Computed values

1T-PtSe2 (P-3m1) by DFT (LDA) (remark: without LO-TO splitting) → highest optical phonon frequency at Γ 219 cm⁻¹
Al2InN3 (P3m1, trigonal), uniaxial [1-100] strain of -2% by PET-MAD-S 1.6+D3(BJ) (machine-learned potential) → volume 11.8 Å³/atom